rVV10 predicts that HfW3S6Te2 (space group P3m1, #156) has a lowest zone-center optical phonon frequency (negative if imaginary) of 12.52 1/cm.
LAK predicts that YCuZn4 (space group R3m, #160) (remark: doubtful: it includes the strain energy of another functional's geometry) has a heat of formation of -0.14 eV/atom.